DFT results

When TlYHgS3 (space group Cmcm) is calculated with HSE06, the calculated band-gap energy is 2.2 eV. We ran r2SCAN+U on Rb2Pu2F7 (space group Cmmm) and found that its calculated band-gap energy is 0.0 eV. We ran HSE06 on Rb2TbNpO6 (space group #225) (remark: 4f levels left out) and found that its calculated band-gap energy is 3.1 eV. When LiIO3 (space group P63) is calculated with HSE06, the calculated band-gap energy is 5.2 eV. When LiIO3 (P63) is measured, the band gap is 4.37 eV (298 K).